Calculated properties

r2SCAN+rVV10 gives SiH2I2 adsorbed on Ge(100)-(2×1), with one OH and one H on each dimer, and every OH on the same side of the row (coverage 0.78 per nm², intact) (remark: at best metastable, as a reacted form is lower in r2SCAN+rVV10) a shortest bond from adsorbate Si to surface O of 1.93 Å, a shortest hydrogen bond (O-H···I, from the surface's H to the acceptor) of 2.67 Å, a largest change in I-Si bond length on adsorption of 0.175 Å and a largest change in Si-H bond length on adsorption of 0.007 Å.